Computed values

Crystal; Symmetry; System; Functional; Theoretical smallest valence-to-conduction band gap at the same k-point [eV]
AgSc4AlSe8; P-42m, No. 111; uniaxially strained by +2.4% along [100], zero transverse strain; GGA-PBEsol; 1.631